1. gaseous ReCl⁻, sextet, anion of: rhenium monochloride: ωB97X-D3(BJ) R_Re–Cl 2.452 angstrom